With r2SCAN+rVV10, we obtain for WV2CrN4 in P-6m2, No. 187 a density of electronic states g(E) within roughly 0.4 eV on either side of the Fermi level of 0.508 states/eV per atom.